First-principles data

At the HSE06+D3 level, GeH₃Cl (No. 36) (at p = 4.5 GPa) shows an atomic volume of 12.7 Å^3/atom. At the DFT-HSE06 level, Ca₃InN (No. 221) shows a calculated band gap of 0.00 eV. According to DFT-r2SCAN, Ba₂Hg (No. 139) has a lowest optical-branch frequency at the BZ center (negative for an imaginary mode) of 53.61 cm-1. At the DFT-r2SCAN level, GdInO₃ (No. 167) shows a largest local magnetic moment (spin contribution) of 6.909 μ_B.